First-principles data

compound & space group & case & method & result \\
\hline
CoCu3 & Fm-3m & - & DFT (r2SCAN) & net magnetization 0.48 Bohr magnetons per atom \\
alpha-GaPO4 & P3121 & +1.5% shear strain between [1-100] and [0001] & MACE-MPA-0+D3(BJ) (machine-learned potential) & E$_{strained}$ − E$_{unstrained}$ 0.347 meV per atom; shearing stress (τ) 0.572 GPa \\